First-principles data

We ran r²SCAN on N-decorated O vacancy near the interface of amorphous HfO<sub>2</sub> on amorphous InGa<sub>3</sub>Zn<sub>2</sub>O<sub>8</sub> (distance from interface 1 into the amorphous HfO<sub>2</sub>: 2.0 Å) (remark: one site in one model; shallow levels aren't counted; includes a wider rearrangement of the stack) and found that its thermodynamically stable charge state for all Fermi levels in the gap of amorphous InGa<sub>3</sub>Zn<sub>2</sub>O<sub>8</sub> is 4 e.